Relaxed structures from a DFT study of interstitial Be at the perfect basal screw dislocation in GaN (P63mc)

They can include metastable forms and reference structures, such as a clean host or a free molecule. Learned potentials proposed many of the starting structures, and made any amorphous part.

The defect in the dipole's cell (BeGa288N288, charge +1, net moment 1 μB), relaxed in r2SCAN:
577
Lattice="16.6421 -15.5336 1.5917 16.5744 15.5336 -1.592 0 0 12.7345" pbc="T T T"
N 23.262 7.466 -0.689
Ga 10.368 8.077 -0.629
N 12.207 7.443 -0.477
Ga 21.425 8.113 -0.527
N 21.438 10.059 -0.496
Ga 12.224 10.654 -0.482
N 21.4 4.921 -0.439
Ga 12.215 5.492 -0.426
Ga 17.724 5.518 -0.352
N 17.737 7.464 -0.42
Ga 15.897 8.091 -0.406
N 15.908 10.039 -0.398
Ga 17.744 10.687 -0.397
N 15.894 4.862 -0.334
N 17.744 12.635 -0.315
Ga 15.908 13.264 -0.285
N 12.199 2.258 -0.203
N 17.705 2.275 -0.192
Ga 15.871 2.915 -0.181
Ga 17.707 0.327 0.036
N 15.896 -0.327 0.096
Ga 12.236 0.313 0.163
N 3.861 2.283 0.221
Ga 15.919 -2.276 0.275
Ga 29.722 2.89 0.273
N 12.245 -2.927 0.382
Ga 21.448 -2.26 0.373
N 10.429 -0.326 0.371
Ga 10.415 -2.269 0.531
Ga 7.606 2.908 0.563
N 7.609 4.859 0.613
N 10.402 -5.505 0.665
Ga 23.318 -4.811 0.676
N 23.32 -2.812 0.689
N 25.876 2.071 0.676
Ga 26.031 5.482 0.696
N 27.021 -5.502 0.938
Ga 6.704 -4.839 0.94
N 9.431 7.446 0.948
Ga 24.198 8.095 0.887
N 6.696 -2.886 0.967
Ga 27.041 -2.301 1.039
N 27.031 -0.373 0.962
Ga 24.136 2.967 0.983
N 24.189 4.894 0.957
Ga 9.439 5.49 0.96
N 20.494 7.49 1.079
Ga 13.138 8.078 1.121
N 13.149 10.026 1.113
Ga 20.507 10.692 1.112
N 28.869 -2.931 1.214
Ga 4.861 -2.262 1.179
N 9.389 2.247 1.232
N 13.143 4.853 1.186
N 18.646 4.884 1.244
Ga 14.976 5.5 1.248
Ga 20.471 5.553 1.155
N 14.978 7.449 1.185
Ga 18.653 8.111 1.167
N 18.667 10.056 1.186
Ga 14.984 10.673 1.194
Ga 6.648 0.358 1.324
N 20.445 2.299 1.302
N 14.986 12.624 1.288
Ga 18.667 13.275 1.285
N 4.844 -0.312 1.401
Ga 28.805 0.304 1.424
N 14.963 2.265 1.431
Ga 13.128 2.906 1.379
Ga 18.611 2.938 1.376
N 32.544 -0.32 1.486
Ga 1.154 0.333 1.5
Be 25.819 0.527 1.482
Ga 20.396 0.352 1.579
N 18.618 -0.321 1.654
Ga 14.988 0.317 1.681
N 14.985 -13.269 1.768
Ga 18.681 -12.605 1.775
N 13.169 -0.329 1.771
N 18.695 -10.655 1.93
N 15.005 -2.918 1.888
Ga 13.167 -2.278 1.945
Ga 18.68 -2.272 1.871
N 28.75 2.242 1.854
Ga 4.794 2.935 1.851
N 13.159 -10.698 2.044
Ga 15 -10.041 1.953
Ga 20.532 -10.01 2.007
N 14.997 -8.091 2.007
Ga 18.692 -7.435 2.01
N 18.7 -5.483 1.987
Ga 15.003 -4.868 1.99
N 20.532 -2.887 1.973
Ga 9.445 0.319 1.953
N 6.59 2.25 2.031
N 20.535 -8.057 2.094
Ga 13.155 -7.466 2.083
N 13.166 -5.516 2.081
Ga 20.538 -4.843 2.056
N 9.465 -2.906 2.165
Ga 26.929 2.868 2.171
Ga 6.661 5.497 2.194
N 9.461 -8.103 2.266
Ga 24.239 -7.434 2.304
N 24.259 -5.467 2.277
Ga 9.472 -4.854 2.267
Ga 24.358 -2.234 2.316
N 26.952 4.815 2.266
N 24.695 -0.286 2.355
N 7.635 -5.487 2.51
Ga 26.113 -4.866 2.53
Ga 7.644 -2.25 2.548
Ga 23.018 0.534 2.525
N 23.261 7.467 2.499
N 26.151 -2.916 2.635
N 10.384 4.849 2.59
Ga 23.247 5.523 2.572
Ga 10.374 8.067 2.555
N 23.17 2.421 2.65
N 21.396 4.928 2.745
N 12.213 7.438 2.705
Ga 21.425 8.114 2.661
N 21.437 10.06 2.688
Ga 12.233 10.652 2.706
N 3.928 -2.892 2.769
Ga 29.792 -2.278 2.836
N 7.691 -0.307 2.76
Ga 10.372 2.904 2.821
Ga 12.217 5.49 2.757
Ga 17.73 5.516 2.837
N 17.739 7.463 2.766
Ga 15.898 8.091 2.777
N 15.908 10.04 2.782
Ga 17.744 10.688 2.787
Ga 21.334 3.001 2.861
N 15.9 4.862 2.85
N 17.745 12.637 2.868
Ga 15.909 13.267 2.897
N 29.758 -0.325 3.006
Ga 3.906 0.347 3.04
N 12.199 2.257 2.981
N 17.721 2.278 3
Ga 15.883 2.914 3.007
N 2.084 -0.31 3.062
Ga 31.599 0.318 3.083
N 21.436 -0.292 3.183
Ga 17.741 0.331 3.245
N 17.752 -13.254 3.343
N 15.921 -0.322 3.29
Ga 12.236 0.313 3.348
Ga 15.919 -12.62 3.368
N 3.859 2.283 3.402
Ga 29.727 2.907 3.442
N 15.928 -10.672 3.529
Ga 17.767 -10.023 3.525
N 17.769 -2.901 3.477
Ga 15.926 -2.273 3.462
Ga 21.501 -2.246 3.544
N 21.46 -10.647 3.598
N 17.767 -8.072 3.596
Ga 15.924 -7.447 3.594
N 15.933 -5.497 3.583
Ga 17.77 -4.853 3.569
N 12.245 -2.926 3.565
N 10.429 -0.326 3.554
Ga 12.224 -10.055 3.656
N 12.223 -8.105 3.685
Ga 21.47 -7.428 3.698
N 21.487 -5.467 3.663
Ga 12.241 -4.872 3.677
Ga 10.414 -2.269 3.715
Ga 7.605 2.906 3.745
Ga 10.39 -7.452 3.842
N 10.4 -5.503 3.848
Ga 23.327 -4.824 3.849
N 25.921 2.274 3.81
N 7.607 4.856 3.795
N 23.304 -8.08 3.87
N 23.345 -2.844 3.85
Ga 25.589 0.342 3.912
Ga 26.023 5.494 3.884
N 27.036 -5.518 4.127
Ga 6.702 -4.838 4.124
N 6.694 -2.885 4.15
Ga 9.439 5.484 4.144
N 9.432 7.437 4.132
Ga 24.195 8.1 4.074
Ga 24.125 2.95 4.228
N 24.177 4.888 4.161
Ga 27.089 -2.281 4.296
N 20.499 7.482 4.269
Ga 13.142 8.071 4.304
N 13.157 10.017 4.298
Ga 20.507 10.693 4.297
N 28.903 -2.936 4.412
Ga 4.859 -2.261 4.362
N 9.388 2.247 4.415
N 13.145 4.851 4.37
N 18.658 4.877 4.432
Ga 14.978 5.496 4.431
Ga 20.484 5.543 4.353
N 14.982 7.445 4.369
Ga 18.657 8.107 4.352
N 18.668 10.053 4.369
Ga 14.991 10.669 4.38
Ga 6.646 0.357 4.506
N 20.478 2.297 4.497
N 15.004 12.618 4.477
Ga 18.668 13.275 4.468
N 4.841 -0.311 4.582
N 14.964 2.264 4.613
Ga 13.13 2.905 4.562
Ga 18.638 2.928 4.57
N 27.163 -0.367 4.668
N 32.54 -0.316 4.654
Ga 1.153 0.333 4.676
Ga 28.905 0.333 4.665
N 18.722 -0.305 4.838
Ga 20.554 0.36 4.789
N 14.983 -13.267 4.944
Ga 14.993 0.317 4.863
Ga 18.678 -12.606 4.954
Ga 18.708 -2.259 5.048
N 13.173 -0.329 4.954
N 28.799 2.275 5.04
Ga 4.792 2.933 5.033
N 18.693 -10.656 5.11
Ga 15.003 -10.034 5.133
N 15.007 -2.916 5.07
N 20.554 -2.88 5.139
Ga 13.169 -2.278 5.128
Ga 9.442 0.318 5.136
N 13.163 -10.682 5.218
Ga 20.531 -10.014 5.187
N 15 -8.086 5.188
Ga 18.694 -7.434 5.191
N 18.706 -5.481 5.167
Ga 15.005 -4.865 5.172
Ga 20.545 -4.842 5.232
N 6.588 2.249 5.214
N 20.534 -8.063 5.273
Ga 13.159 -7.457 5.265
N 13.168 -5.509 5.263
N 9.463 -2.906 5.349
Ga 26.974 2.92 5.318
N 24.599 -0.357 5.444
N 26.974 4.858 5.443
Ga 6.659 5.49 5.377
N 9.455 -8.092 5.451
Ga 24.238 -7.451 5.484
N 24.255 -5.493 5.455
Ga 9.471 -4.853 5.451
Ga 24.332 -2.285 5.481
N 7.633 -5.483 5.695
Ga 26.108 -4.899 5.711
Ga 7.643 -2.249 5.731
N 23.264 7.465 5.689
Ga 10.374 8.056 5.74
N 26.132 -2.966 5.824
N 10.383 4.846 5.775
Ga 23.257 5.521 5.769
Ga 21.427 8.113 5.848
N 7.688 -0.307 5.943
N 23.205 2.271 5.892
N 21.419 4.891 5.936
Ga 12.218 5.485 5.939
N 12.215 7.433 5.889
N 17.741 7.458 5.949
N 21.437 10.059 5.873
Ga 12.236 10.635 5.888
N 3.929 -2.891 5.953
Ga 29.816 -2.278 6.032
Ga 10.371 2.902 6.004
N 15.902 4.859 6.034
Ga 17.732 5.511 6.019
Ga 15.901 8.086 5.961
N 15.913 10.034 5.968
Ga 17.748 10.684 5.972
Ga 21.391 2.947 6.065
N 17.755 12.632 6.054
Ga 15.921 13.263 6.085
N 2.084 -0.309 6.242
N 29.84 -0.328 6.231
Ga 3.907 0.347 6.222
N 12.198 2.256 6.162
N 17.723 2.272 6.178
Ga 15.886 2.91 6.187
Ga 31.65 0.322 6.284
N 21.486 -0.312 6.447
Ga 17.766 0.325 6.407
Ga 26.2 0.269 6.371
N 17.753 -13.255 6.524
Ga 15.921 -12.618 6.546
N 15.937 -0.322 6.463
Ga 12.234 0.312 6.529
Ga 23.261 0.391 6.484
N 17.777 -2.901 6.648
Ga 15.933 -2.273 6.64
N 3.858 2.283 6.586
Ga 29.753 2.91 6.631
N 15.929 -10.669 6.71
Ga 17.768 -10.023 6.707
Ga 17.773 -4.853 6.748
N 12.244 -2.926 6.747
Ga 21.485 -2.272 6.737
N 10.426 -0.326 6.736
N 21.457 -10.65 6.781
Ga 12.241 -10.039 6.838
N 17.768 -8.073 6.777
Ga 15.927 -7.446 6.777
N 15.935 -5.496 6.765
N 21.474 -5.482 6.845
N 12.232 -8.091 6.868
Ga 21.463 -7.439 6.88
Ga 12.242 -4.871 6.861
Ga 10.413 -2.269 6.898
N 26.027 2.216 6.914
Ga 7.604 2.906 6.93
Ga 10.393 -7.45 7.026
N 10.401 -5.501 7.032
Ga 23.316 -4.859 7.024
N 23.314 -2.898 7.009
N 7.606 4.856 6.981
N 23.3 -8.089 7.053
Ga 26.042 5.499 7.066
N 27.036 -5.531 7.316
Ga 6.702 -4.835 7.308
N 6.694 -2.884 7.334
N 24.208 4.856 7.342
Ga 9.439 5.481 7.329
N 9.43 7.433 7.318
Ga 24.2 8.105 7.259
Ga 24.214 2.91 7.391
N 20.5 7.471 7.45
Ga 4.859 -2.261 7.546
Ga 27.077 -2.344 7.459
Ga 20.489 5.527 7.529
Ga 13.142 8.065 7.489
Ga 18.66 8.102 7.535
N 13.158 10.011 7.484
Ga 20.509 10.692 7.481
N 28.904 -2.953 7.594
N 9.388 2.247 7.599
N 13.143 4.851 7.554
N 18.658 4.873 7.615
Ga 14.976 5.495 7.613
N 14.982 7.443 7.552
N 18.671 10.049 7.554
Ga 14.994 10.662 7.563
Ga 6.645 0.357 7.69
N 20.466 2.279 7.682
Ga 13.127 2.904 7.743
Ga 18.634 2.924 7.749
N 15.009 12.61 7.66
Ga 18.672 13.274 7.655
N 27.185 -0.417 7.775
N 4.84 -0.311 7.766
N 14.96 2.263 7.79
N 32.57 -0.321 7.855
Ga 1.173 0.334 7.867
Ga 28.948 0.3 7.863
N 18.691 -0.316 8.025
Ga 14.99 0.314 8.034
Ga 20.508 0.341 7.991
N 15.008 -13.263 8.133
Ga 18.677 -12.607 8.137
N 13.17 -0.33 8.132
N 15.008 -2.917 8.248
Ga 18.693 -2.27 8.233
N 28.826 2.246 8.226
Ga 4.792 2.934 8.218
N 18.691 -10.657 8.294
Ga 15.01 -10.034 8.318
N 20.535 -2.897 8.327
Ga 13.169 -2.279 8.309
Ga 9.442 0.318 8.319
N 13.171 -10.679 8.405
Ga 20.529 -10.018 8.372
N 15.004 -8.085 8.372
Ga 18.691 -7.439 8.375
N 13.169 -5.507 8.448
N 18.698 -5.487 8.351
Ga 15.007 -4.866 8.355
Ga 20.537 -4.854 8.417
N 24.364 -0.332 8.376
N 6.588 2.25 8.399
N 20.532 -8.068 8.458
Ga 13.163 -7.455 8.45
N 9.464 -2.905 8.533
Ga 27.006 2.897 8.47
N 9.46 -8.089 8.637
N 24.241 -5.51 8.637
Ga 9.474 -4.853 8.635
Ga 24.27 -2.274 8.61
N 26.984 4.836 8.624
Ga 6.659 5.492 8.565
Ga 24.233 -7.464 8.668
N 7.635 -5.481 8.879
Ga 26.084 -4.909 8.883
Ga 7.643 -2.249 8.916
Ga 23.261 5.515 8.934
N 23.266 7.46 8.865
Ga 10.368 8.065 8.924
N 26.076 -2.968 8.973
N 10.382 4.848 8.961
Ga 21.429 8.11 9.026
N 3.932 -2.892 9.139
N 7.688 -0.306 9.127
N 23.194 2.262 9.051
N 21.42 4.889 9.116
Ga 12.215 5.489 9.124
N 12.209 7.439 9.074
N 17.739 7.459 9.131
Ga 15.899 8.086 9.145
N 21.439 10.057 9.055
Ga 12.232 10.63 9.07
Ga 29.821 -2.298 9.213
Ga 26.068 0.278 9.206
Ga 10.371 2.903 9.189
Ga 21.384 2.946 9.236
N 15.896 4.86 9.217
Ga 17.727 5.512 9.198
N 15.912 10.034 9.154
Ga 17.747 10.683 9.155
N 17.752 12.632 9.238
N 12.198 2.256 9.346
Ga 15.918 13.261 9.271
N 29.862 -0.351 9.42
N 2.092 -0.31 9.435
Ga 3.912 0.348 9.41
N 17.707 2.272 9.355
Ga 15.874 2.912 9.367
Ga 31.663 0.317 9.473
N 15.906 -0.327 9.641
N 21.43 -0.316 9.641
Ga 17.721 0.325 9.578
N 17.761 -13.254 9.713
Ga 15.93 -12.617 9.739
Ga 12.234 0.312 9.71
Ga 23.216 0.372 9.664
N 17.766 -2.91 9.833
Ga 15.923 -2.277 9.823
N 3.862 2.284 9.773
Ga 29.748 2.896 9.824
N 15.93 -10.67 9.899
Ga 17.769 -10.024 9.894
Ga 17.769 -4.86 9.933
N 12.245 -2.927 9.931
Ga 21.455 -2.275 9.924
N 10.427 -0.326 9.919
N 21.457 -10.649 9.967
Ga 12.248 -10.045 10.023
N 17.768 -8.075 9.963
Ga 15.925 -7.449 9.963
N 15.931 -5.5 9.95
N 21.466 -5.489 10.029
Ga 12.243 -4.873 10.046
N 12.234 -8.098 10.053
Ga 21.461 -7.443 10.065
Ga 10.414 -2.269 10.081
N 25.984 2.186 10.059
Ga 7.605 2.908 10.115
N 23.299 -8.086 10.244
Ga 10.397 -7.453 10.213
N 10.402 -5.504 10.216
Ga 23.304 -4.861 10.201
N 23.288 -2.901 10.177
N 7.607 4.858 10.166
Ga 26.045 5.476 10.248
Ga 24.203 8.095 10.438
N 27.022 -5.516 10.496
Ga 6.704 -4.836 10.493
N 6.696 -2.885 10.519
Ga 24.19 2.941 10.526
N 24.204 4.877 10.511
Ga 9.438 5.488 10.513
N 9.426 7.444 10.502
Ga 27.057 -2.378 10.57
N 27.13 -0.436 10.643
N 20.496 7.479 10.628
Ga 4.861 -2.261 10.731
N 13.14 4.853 10.738
Ga 20.478 5.539 10.7
N 14.978 7.446 10.736
Ga 13.139 8.072 10.674
Ga 18.656 8.106 10.716
N 13.152 10.018 10.67
N 18.669 10.052 10.738
Ga 14.988 10.666 10.746
Ga 20.508 10.692 10.663
N 28.888 -2.959 10.768
N 9.389 2.247 10.784
N 18.648 4.88 10.795
Ga 14.974 5.498 10.797
N 14.993 12.615 10.841
Ga 18.67 13.274 10.838
Ga 6.648 0.358 10.875
N 20.436 2.289 10.852
Ga 13.124 2.906 10.928
Ga 18.609 2.934 10.924
N 4.844 -0.311 10.952
N 32.566 -0.324 11.048
Ga 28.901 0.277 10.999
N 14.958 2.264 10.976
Ga 1.169 0.333 11.056
Ga 20.408 0.35 11.132
N 18.618 -0.324 11.194
Ga 14.981 0.315 11.22
N 15.008 -13.268 11.323
Ga 18.681 -12.606 11.326
N 13.164 -0.331 11.317
N 15.004 -2.92 11.434
Ga 18.679 -2.274 11.418
N 28.788 2.217 11.409
Ga 4.795 2.936 11.403
N 18.693 -10.655 11.481
Ga 15.007 -10.039 11.507
N 18.695 -5.49 11.538
Ga 15.004 -4.869 11.54
N 20.525 -2.908 11.517
Ga 13.166 -2.279 11.494
N 24.246 -0.33 11.502
Ga 9.445 0.319 11.504
N 13.166 -10.695 11.596
Ga 20.532 -10.013 11.56
N 15 -8.091 11.558
N 20.533 -8.062 11.649
Ga 13.159 -7.464 11.639
Ga 18.69 -7.44 11.562
N 13.166 -5.515 11.635
Ga 20.535 -4.858 11.603
N 6.59 2.25 11.583
N 9.466 -2.906 11.717
Ga 26.956 2.81 11.662
Ga 6.661 5.499 11.749
N 9.465 -8.107 11.822
N 24.234 -5.476 11.831
Ga 9.474 -4.853 11.818
Ga 24.22 -2.289 11.784
N 26.952 4.764 11.822
Ga 24.231 -7.441 11.857
N 7.637 -5.488 12.061
Ga 26.081 -4.876 12.068
N 26.062 -2.915 12.138
Ga 7.645 -2.249 12.1
Ga 26.048 0.062 12.053
N 10.383 4.85 12.143
Ga 23.251 5.522 12.11
N 23.165 2.374 12.162
N 3.93 -2.893 12.322
N 7.691 -0.306 12.312
Ga 29.802 -2.292 12.391
Ga 10.372 2.905 12.373
Ga 21.339 2.992 12.396
N 2.09 -0.311 12.621
N 29.806 -0.345 12.582
Ga 3.91 0.348 12.595
Ga 31.622 0.315 12.648
N 21.29 -0.328 12.741
Ga 23.019 0.503 12.672
N 17.759 -13.254 12.899
Ga 15.926 -12.621 12.927
N 17.762 -2.908 13.023
N 15.93 -10.673 13.085
Ga 17.768 -10.024 13.08
N 17.766 -8.074 13.15
Ga 15.924 -7.45 13.148
N 15.93 -5.5 13.135
Ga 17.767 -4.859 13.119
N 21.461 -10.646 13.152
Ga 12.225 -10.073 13.21
N 12.222 -8.119 13.237
N 21.482 -5.464 13.219
Ga 12.241 -4.872 13.23
Ga 21.469 -7.426 13.252
N 23.302 -8.077 13.429
Ga 10.393 -7.454 13.395
